Calculated properties

Calculations on the (110) surface of B3 zinc(II) oxide (4.8 Å thick film) with Tersoff (force field) yield a surface energy of 0.65 J/m2.